First-principles data

According to DFT-r2SCAN, the point defect Pᵢ in GaPd₉Sn₂ [I4mm, tetragonal] has a binding energy of a single interstitial P atom of -0.50 eV, a partial atomic volume of a single added P atom of 32.7 Å^3 and a change in total magnetic moment of the cell on adding one P atom of 0.00 μB.

At the RPBE level, the (31-2) surface of Sc4TiN5 [C2/m] (remark: on (31−2), O next to Sc, H to N) shows an E_ads(dissociated H₂O, adjacent fragments, RPBE) of -0.71 eV.

According to r2SCAN+U, Fe₂O₅Sr₂ [Fmmm, orthorhombic] has a net magnetization of 0.00 μ_B/atom.

At the DFT-HSE06 level, Hg₂MgSe₃ [Imm2, orthorhombic] shows a B (HSE06) of 50 GPa, a HSE06 shear modulus G of 17 GPa and a Young's modulus calculated with HSE06 of 45 GPa.

At the r2SCAN+rVV10 level, CdHg₂S₂Se [Cmc2₁, orthorhombic] shows a mean atomic volume of 26.5 A^3/atom.

At the DFT-r2SCAN level, Bi₂O₂Sr₂Te₃ [C2/m, monoclinic] shows a bulk elastic modulus of 32 GPa.

At the DFT-r2SCAN level, a (111) slab of BiMgZr [P4/nmm, tetragonal] shows a surface formation energy of 0.53 J m-2.

At the RPA, on RPBE's structures level, the (100) surface of ScRh3B [Pm-3m] shows a ΔE_ads of CO at the RPA level of -1.72 eV.

According to DFT-r2SCAN, Co₂Fe [I4/mmm, tetragonal] (elements: metals) has a lowest formation energy of an AB + BA antisite defect pair of 0.30 eV.

According to DFT-r2SCAN, Ca₃Co₂Sn₇ [Cmmm, orthorhombic] has a mean atomic volume of 24.0 A^3/atom.

At the an optimally tuned hybrid with spin-orbit coupling level, AgCl₅Na₄ [Immm, orthorhombic] shows a theoretical band gap of 6.19 eV.

According to DFT-HSE06, B₈P₈RuSi₁₅ [C2, monoclinic] has a theoretical band gap of 1.16 eV.